According to MS-PBEl, Te substituting for Ag (site 1 of 2) in Ag3PSe4 [Pmn21] (1 in 12) (remark: doubtful: it includes the strain energy of another functional's geometry) has a ΔE<sub>sub</sub> of 0.8 eV.